First-principles data

delafossite PdCoO2 in R-3m, Nb substituting for Pd, 1 in 7 by HSE06 -> electronic density of states near the Fermi level (within about 0.4 eV) 0.091 states/eV per atom
cubic ScPdZn4 in No. 216, neutral missing scandium atom, supercell of 24 atoms by r²SCAN+SOC (remark: doubtful) -> electronic density of states near the Fermi level (within about 0.4 eV) 0.418 states/eV per atom
orthorhombic Zr6NbBi in No. 38 by vdW-DF2 -> electronic density of states near the Fermi level (within about 0.4 eV) 1.368 states/eV per atom
tetragonal TiCo2Ni3Al4 in No. 99, zinc-on-aluminum substitution (site 2 of 4), 12.5% Zn-doped by HSE06 -> electronic density of states near the Fermi level (within about 0.4 eV) 0.248 states/eV per atom, spin polarisation in the vicinity of the Fermi level 29.48 %, total spin magnetic moment of the cell 5.514 Bohr magnetons, maximum site-projected spin moment 1.299 Bohr magnetons
L12 PdCu3, indium-on-copper substitution, site fraction 1/24 by SOGGA -> electronic density of states near the Fermi level (within about 0.4 eV) 0.325 states/eV per atom
trigonal ZrTi3Sb2P2 in No. 156 by MN15-L -> electronic density of states near the Fermi level (within about 0.4 eV) 0.379 states/eV per atom
Sr5Ag3 in Fmmm, La substituting for Sr (4-fold site), 1 in 20 by mBEEF -> electronic density of states near the Fermi level (within about 0.4 eV) 0.743 states/eV per atom
tetragonal Ta2Pd9Zn in No. 123, neutral antisite zinc on the palladium sublattice (site 2 of 4), supercell of 24 atoms by r²SCAN+SOC -> electronic density of states near the Fermi level (within about 0.4 eV) 0.507 states/eV per atom
cubic Ca3AlO in No. 221 by r²SCAN-L -> electronic density of states near the Fermi level (within about 0.4 eV) 0.542 states/eV per atom
monoclinic Zn3Al2Si3N8 in No. 6, carbon-on-nitrogen substitution (site 6 of 8), site fraction 1/16 by r2SCAN -> electronic density of states near the Fermi level (within about 0.4 eV) 0.076 states/eV per atom
hexagonal Zr2BiAs in No. 194, cadmium-on-bismuth substitution, site fraction 1/8 by PBEsol -> electronic density of states near the Fermi level (within about 0.4 eV) 0.446 states/eV per atom
rhombohedral Hf8C4N in No. 166 by LDA (remark: doubtful: the average over energy may be far from the value at the Fermi level itself, and can even change the other way) -> electronic density of states near the Fermi level (within about 0.4 eV) 0.360 states/eV per atom